Calculated properties

| formula | space group | case | functional | result |
|---|---|---|---|---|
| hexagonal indium gallium oxide InGaO3 | P63/mmc, No. 194 | temperature: 300 | Boltzmann equation in PET-MAD, on a structure that the potential relaxed and DFT didn't | off-diagonal share of the lattice thermal conductivity at 300 K in an MLIP-based BTE calculation 1.33 %; four-phonon scattering fraction for heat-carrying phonons at 300 K (BTE, MLIP) 4.2 %; phonon mean free path at 50% cumulative lattice thermal conductivity at 300 K (BTE, machine-learning potential) 87.8 nm; a-axis lattice thermal conductivity at 300 K (BTE, machine-learned potential) 24.62 W/(m K); bb component of the lattice thermal conductivity tensor at 300 K (BTE with MLIP force constants) 24.62 W/(m K); lattice contribution to the c-axis thermal conductivity at 300 K from Boltzmann transport theory with a machine learning potential (MLP) 18.47 W/(m K) |
| ErHPo | P-6m2 | - | r2SCAN | volume 20.1 Å³ per atom |
| tetragonal potassium sodium nickel oxide K15NaNi8O16 | P4/mmm, No. 123 | - | r²SCAN+U | magnetization M 0.00 μ_B/atom |
| MgZn4O5 | I4/m | - | r2SCAN | volume 9.6 Å³ per atom |